{"formula": "monoclinic hafnium(IV) oxide", "sg": "P21/c", "case": "Re substituting for Hf (Re_Hf), overall spin moment 1 μB when the defect charge is +2, 2 μB when it is +1", "xc": "HISS", "remark": "such barriers missed their lab check, and real ones can be far lower", "classical capture barrier from the configuration-coordinate curves (electron capture at charge +2) [eV]": 2.50}